Simulation summary

Crystal	Symmetry	System	Method	Remark	Result
(101)-oriented alpha-cristobalite SiO2 with a silanol number of 4.9 OH/nm2 (all single silanols)	-	reaction O-Zr(MeCp)2(OMe)* + H2O → O-Zr(MeCp)2(OH)* + MeOH (co-reactant's ligand exchange; following O-H* + Zr(MeCp)2Me(OMe) → O-Zr(MeCp)2(OMe)* + CH4; the grafted Zr is bonded to one O of the surface), 1.63 nm² supercell	HSE06-D3(BJ)//r2SCAN+rVV10 with a ωB97M-V cluster correction	r2SCAN+rVV10 missed its lab check on barriers; a higher saddle may lie on the way	activation barrier (from the adsorbed state) 0.82 eV; transition-state energy (relative to the separated reactants) 0.36 eV; reverse barrier (from the adsorbed products) 0.81 eV
a-InZnO (In:Zn = 1:2)	-	O atom (bonded to 4 Zn; 3.10 Å from the defect) at interstitial H (charge -1; as H on metal; nearest metals Zn at 1.7 Å, In at 2.0 Å, Zn at 2.7 Å, In at 2.8 Å and Zn at 2.9 Å)	DFT-r2SCAN	such values missed their lab check; a learned potential made the glass; usually not the lowest form at this charge; includes a lasting rearrangement of the glass	quadrupole coupling C_Q of ¹⁷O -1.35 MHz; field-gradient asymmetry η 0.42
a-HfO2 on a-SiO2	-	Si atom (bonded to 1 H at 1.47 Å and 3 O at 1.60 to 1.64 Å; bonded to the added H; 1.3 Å into the amorphous SiO2 from the interface) at an O vacancy with added 2 H (charge 0; 0.6 Å into the amorphous HfO2 from the interface) in a stack	r2SCAN ΔSCF on HSE06 geometries	atoms' shifts narrowly missed their lab check; one small model of the interface; includes a wider rearrangement of the stack; the frozen core made Si's shifts 12% too large in test molecules	core-level Si 2p binding-energy shift (relative to the mean line inside the amorphous SiO2 without the defect) -0.25 eV
(2×1)-reconstructed Si(100) surface with each dimer atom capped by a single H	-	etch step Br2(g) → Br (held as an anion, near the surface but with no covalent bond to it) + Br (on a further Si and its neighbour Si), with the surface's Si-Si parted (the first reaction of Br2 near the Si-Si dimer bond of (*Si)2(*SiH)SiBr), 1.18 nm² surface cell	r2SCAN+rVV10	its k-points omit Γ, so the gap may be too wide	highest occupied level of the slab (before the step, relative to vacuum) -5.46 eV; lowest unoccupied level of the slab (before the step, relative to vacuum) -3.78 eV
tetragonal P42/nmc ZrO2 with Ge and Ce substituting 6.25% and 6.25% of the cations, respectively	-	zero pressure, one Zr28Ge2Ce2O64 SQS	r2SCAN+rVV10	-	effective coordination number of Ge 4.0; mean bond length of Ge 1.791 Å; effective coordination number of Zr 6.9; mean bond length of Zr 2.160 Å; effective coordination number of Ce 7.8; mean bond length of Ce 2.304 Å
interstitial fluorine just below the Al/Ir-terminated (110) surface of IrAl	-	weakest-bound of 3 F_ads per cell (5.9 nm⁻²) taken to its lowest-energy F_sub site ≤ 2.15 Å deep, the rest remaining F_ads	RPBE on rescaled rev-vdW-DF2 geometries	the same calculation in rev-vdW-DF2 missed its lab check on pure metals; a whole plane shifted sideways, so it may depend on the slab's size	energy relative to F on the surface 5.21 eV
Ga2O3 with an amorphous structure	-	Ga atom (with a share of the trapped electrons; neighbours O at 1.90, 1.90 and 1.94 Å; H at 2.13 Å; nearest metal Ga at 2.41 Å; 1.68 Å from the defect) at an O vacancy holding one H (charge -1; as H on metal; the missing O was bonded to 3 Ga; nearest metals Ga at 1.7 Å, Ga at 1.7 Å, Ga at 2.0 Å, Ga at 3.3 Å and Ga at 3.3 Å)	HSE06 ΔSCF on r2SCAN geometries	not checked against measurements; a learned potential made the glass; metals trap two of the electrons; without the cell's charged background, about 0.2 eV higher per unit of positive charge	core-level Ga 2p binding-energy shift (relative to its element's mean in the defect-free film) -1.00 eV
Si4O5N2 on Si(001)	-	Si atom (bonded to 1 S at 2.13 Å and 3 Si at 2.31 to 2.34 Å; bonded to the added S; 1.3 Å into the Si from the interface) at a Si dangling bond (backed by three Si, a model of the Pb1 centre) with added SH (charge 0; 0.4 Å into the Si from the interface) in a stack	PBEsol ΔSCF on HSE06 geometries	atoms' shifts narrowly missed their lab check; one small model of the interface; the frozen core made Si's shifts 12% too large in test molecules	core-level Si 2p binding-energy shift (relative to the same atom without the defect) 0.29 eV; initial-state part of the Si 2p shift (relative to the same atom without the defect) 0.39 eV; final-state (screening) part of the Si 2p shift (relative to the same atom without the defect) -0.10 eV
hydroxylated monoclinic HfO2(-111), with 2.3 terminal OH and 2.3 bridging OH per nm²	-	band of the Hf-F stretch of F bonded to Hf and Mo (3 modes per cell) at the reacting site after the step O-H* + MoF6 → O-MoF5* + HF, 1.3 nm² cell	DFT-PBEsol	other bonds also changed, which the equation doesn't show; the product may have lower forms	mean length of the stretching bonds 2.089 Å
bare Co(0001)	-	surface Co atom (bonded to 9 Co, and to Cl and Zr of the adsorbate; 0.1 Å above the adsorbate-free surface's top heavy atom; one of 2 alike) beside intact adsorbed ZrCl4, coverage 1.19 per nm²	PBEsol ΔSCF on r2SCAN+rVV10 geometries	its lab check passed, but had no case like this; its calibration, in a metal, may not carry over; about the mean of a spin-split line	core-level Co 2p3/2 binding energy (from the Fermi level, calibrated to one measured line) 778.18 eV
anatase TiO2	#141	N substitutional on O (N_{O}), spin-polarized, total moment 2 μB at charge state +3 and 1 μB at charge state +2, not the lowest-energy structure but a metastable one at charge state +2	HISS + one-dimensional multiphonon theory with HSE06 coupling	one charge is never the lowest (negative U); the host also self-traps holes; from an extrapolated curve; such values missed their lab check badly, and real capture can be far faster	direct multiphonon capture cross-section at 300 K (hole capture at charge +2) 8.9e-19 cm²
m-ZrO2(-111) surface, modified from bare by replacing O with 2 F (3.0 nm⁻²)	-	recoil ejection of Zr from the surface, kick along the outward normal to the Zr atom, which has 4 Zr-O and 3 Zr-F bonds to the surface and lies 1.76 Å below the highest atom, 1.33 nm² cell at 0 K, one trajectory after a recoil of 20.15 eV, the departing fragment being the kicked atoms with any ligands that hung on them, less any that have broken away	r2SCAN molecular dynamics	-	rise of the departing fragment (at 8.31 fs) 0.53 Å; rise of the departing fragment (at 17.41 fs) 1.07 Å; rise of the departing fragment (at 25.9 fs) 1.51 Å; rise of the departing fragment (at 37.77 fs) 2.04 Å; rise of the departing fragment (at 54.16 fs) 2.56 Å; rise of the departing fragment (at 77.91 fs) 3.03 Å
(110) surface of ZnF2	-	ligand transfer F* + AlCl2(CH3) → Cl* + AlFCl(CH3), which hands Cl to a top Zn atom (originally bonded to 5 F), 1.65 nm² surface cell	HSE06-D3(BJ)//r2SCAN+rVV10	r2SCAN+rVV10 missed its lab check on barriers; no saddle was found	activation barrier (from the adsorbed state) 2.12 eV
bilayer of GaSe-type Ga2SSe (Se-Ga-Ga-S from the bottom) on SnS2 in AbC AbbA stacking	-	site letters run upward, cations lowercase and anions uppercase, layers constrained to equal in-plane lattice constants	optB86b-vdW	not checked against measurements	valence band maximum relative to the vacuum above -6.215 eV; conduction band minimum relative to the vacuum above -5.553 eV
a-GaZnO (Ga:Zn = 1:1)	-	O atom (of a hydroxyl; neighbours Ga at 1.89 Å (which has 4 O), Ga at 2.15 Å (5 O); H at 0.999 Å; 1.0 Å from the defect) at interstitial H (charge +1; as a hydroxyl; nearest metals Ga at 2.4 Å, Zn at 2.6 Å, Zn at 2.6 Å, Ga at 2.6 Å and Zn at 2.7 Å)	DFT-r2SCAN	not checked against measurements; a learned potential made the glass; without the cell's charged background, about 0.2 eV higher per unit of positive charge; with the core hole its sign may differ	initial-state O 1s binding-energy shift (relative to its element's mean in the defect-free film) 0.71 eV; initial-state O 1s binding-energy shift (relative to the same atom without the defect) 1.40 eV
amorphous phase of In-Ga-Zn-O with 3:1:1 cation stoichiometry	-	O atom (bonded to 2 In and 1 Zn; 3.29 Å from the defect) at an O vacancy with one H 3.9 Å away (charge +1; as H on metal; the missing O was bonded to 1 In and 3 Zn; the metals nearest to the vacant site are Zn at 2.0 Å, Zn at 2.1 Å, Zn at 2.4 Å, In at 2.5 Å and In at 3.0 Å)	LAK on r2SCAN geometries	such values missed their lab check; a learned potential made the glass	quadrupole coupling C_Q of ¹⁷O 3.20 MHz
adsorbate-free Si(001)-(2×1) strained biaxially by +3.0% in the surface plane	-	reaction S (adatom) + Si (top layer) → S (top layer) + Si (adatom) (incorporation of an adatom), 2.51 nm² surface cell	rev-vdW-DF2//r2SCAN+rVV10	not checked against measurements; a bare dimer is flat rather than buckled in some state; on this stretched face a flat dimer may be lower	incorporation energy (negative if favourable) 0.72 eV
excess W atom in non-crystalline HfAl2O5	-	charge state q = +5, electron chemical potential at midgap, average over the cells' most stable sites	r2SCAN+rVV10 on r2SCAN geometries	not checked against measurements; a learned potential made the glass	solution energy (against bulk W) 3.15 eV; solution energy (against a free W atom) -5.20 eV
the reaction Ni(tmeda)Cl2* + Al* → Ni(tmeda)Cl* + AlCl* on Al-terminated NiAl(100)	-	tmeda: tetramethylethylenediamine	optB88-vdW//rev-vdW-DF2	this method puts whole depositions too far uphill	reaction energy (each species adsorbed separately) -0.02 eV
amorphous phase of In-Ga-Zn-O with 2:1:3 cation stoichiometry	-	Ga atom (bonded to 4 O; 2.33 Å from the defect) at an O vacancy holding two H (charge +2; as one H on metal and a hydroxyl; the missing O was bonded to 1 Ga and 3 Zn; nearest metals Zn at 1.9 Å, Zn at 2.0 Å, Zn at 2.3 Å, Ga at 3.1 Å and Zn at 3.4 Å)	DFT-r2SCAN	such values missed their lab check; a learned potential made the glass	quadrupole coupling C_Q of ⁷¹Ga -19.6 MHz; field-gradient asymmetry η 0.50
fully strained Si0.5Ge0.5 on Si(001)	-	Ge atom (bonded to 3 Si at 2.40 to 2.54 Å; 2.1 Å from the defect's centre; 2.1 Å into the Si0.5Ge0.5 from the interface) at a Si vacancy (charge 0; 0.7 Å into the Si0.5Ge0.5 from the interface) in a stack	DFT-HSE06	one small model of the interface	intrinsic-atomic-orbital (IAO) charge of Ge (ground state) -0.08 e
antipolar orthorhombic Pbca HfO2 with a barium cation fraction of 6.25% and a compensating oxygen-vacancy concentration of 3.12% of O sites	-	Hf30Ba2O62 SQS supercell, one configuration, matched to the polar phase's (001) plane at +2% biaxial strain, own lowest-energy orientation	r2SCAN+rVV10	-	mean Bader charge of Ba 1.54 e; mean Bader charge of Hf 2.72 e; mean Bader charge of O -1.36 e
TaC	Fm-3m	Sn migration by the vacancy mechanism, on C's site, paired with a vacancy of C	DFT-r2SCAN	not checked against measurements	solute-vacancy binding energy (positive if they attract) 0.32 eV
the reaction Ru(CH2CHCHCH2)(PhEt)(g) + 13 O2(g) → Ru(s) + 12 CO2(g) + 6 H2(g) + 2 H2O(g)	-	PhEt: ethylbenzene	rev-vdW-DF2	this method missed its lab check, putting depositions too far uphill	electronic reaction energy -52.34 eV; reaction free energy with each gas at 1 bar (200 °C) -56.29 eV; reaction free energy with each gas at 1 bar (300 °C) -56.97 eV; reaction free energy with each gas at 1 bar (400 °C) -57.66 eV
amorphous InGaZnO4 with 6.9 OH per nm²	-	band of the bend of OH bonded to Ga and Hf (the lower in wavenumber of 2 such; one mode per cell) at the reacting site after the step O-H* + HfCl4 → O-HfCl3* + HCl, 1.2 nm² cell	DFT-PBEsol	not checked against measurements; one small patch, and a learned potential made the glass; the product may have lower forms; rough, from few k-points	infrared intensity (per cell, summed over both in-plane directions) 78 km/mol
HfZrO4	#7	Si substitutional on Hf neighboring a Ga substitutional on Hf (Si_{Hf}–Ga_{Hf}), polar orthorhombic phase, Hf and Zr in alternate (001) planes, charge 0, spin 1/2, about C1 symmetry, nucleus: Hf with 7 O at 2.10 to 2.27 Å, 3.61 Å from the atom with the most spin	r2SCAN on HSE06 geometries	a lower, rearranged state exists; the isotropic part lacks core polarization	isotropic ¹⁷⁷Hf hyperfine coupling a -9.58 MHz; axial ¹⁷⁷Hf hyperfine coupling b (A∥ = a + 2b) 0.33 MHz
V-doped InGaZnO4 (R3m, 11.1% of Zn sites substituted, 1.4×10²¹ cm⁻³)	-	ordered uncharged dopants in a crystal with separate gallium and zinc layers, r2SCAN-optimized lattice of the undoped material, spin-orbit effects ignored	TASK on r2SCAN geometries	not checked against measurements	mean energy of the second-lowest majority-spin V d level in the conduction band (above the valence band edge) 4.24 eV; bottom of the second-lowest majority-spin V d level in the conduction band (above the valence band edge) 4.20 eV; top of the second-lowest majority-spin V d level in the conduction band (above the valence band edge) 4.27 eV; filling of the second-lowest majority-spin V d level in the conduction band 0.0 %; share on V of the second-lowest majority-spin V d level in the conduction band 79 %
HCOOH* → HCOO* + H* on Ir(211) precovered with 9.1 CO/nm²	-	surface cell area 1.09 nm²	RPBE//rev-vdW-DF2	the reactant is unbound in this method, so this means little	activation barrier from the adsorbed reactant 0.73 eV
clean AlN(10-10)	-	surface N atom (bonded to 4 Al; 0.1 Å below the adsorbate-free surface's top heavy atom) beside the adsorbed product of the step TiCl4 → TiCl3* + Cl*, adsorption density 1.08 nm⁻²	r2SCAN+rVV10	the product may have lower forms	shortest bond length N-Al 1.88 Å; longest bond length N-Al 1.91 Å
zinc-blende AlAs	F-43m	C on As's site next to O on As's site, charge 0, Cs symmetry, local vibrational mode: the 12th highest of 12 found about its light atoms, in a phonon gap	DFT-r2SCAN	further local modes may be missing	share of the mode's kinetic energy (on a nearby As, the 3rd highest in share of 4 such) 0.03; share of the mode's kinetic energy (on a nearby As, the 4th highest in share of 4 such) 0.02
NbC	Fm-3m	F trapped at a vacancy of Nb	r2SCAN+rVV10 on rescaled r2SCAN geometries	not checked against measurements	log10 of the vacancies per host atom needed to trap half of the F (100 °C) -49.0; log10 of the vacancies per host atom needed to trap half of the F (400 °C) -27.3; log10 of the vacancies per host atom needed to trap half of the F (800 °C) -17.2
interstitial H in amorphous In2O3 (in cells of 150 atoms)	-	150-atom supercell, sample 5, EF at the CBM, referenced to ½H2	HISS	a learned potential made the glass; the activation energy is too high, to judge by measurements on In-Ga-Zn oxides	lowest formation energy plus long-range migration barrier (charge +1) 0.02 eV